Calculated properties

normal Si–Si bond plus one extra O atom near the interface of SiO2 with Si0.75Ge0.25(001) pseudomorphically strained to Si, 1.6 Å into the Si0.75Ge0.25 from interface 1; r2SCAN meta-GGA (remark: one site in one model; not checked against measurements); binding energy of O relative to a free O atom (positive if bound), charge state 0 before and after binding: 7.28 eV; binding energy of O in the p-type limit (EF at the Si0.75Ge0.25 VBM, free-atom reference, positive if bound): 7.28 eV; binding energy relative to an isolated O atom with the Fermi level at midgap of Si0.75Ge0.25 (positive = bound): 7.28 eV; energy cost of removing the bound O as a free atom with EF at the conduction band edge of Si0.75Ge0.25: 7.28 eV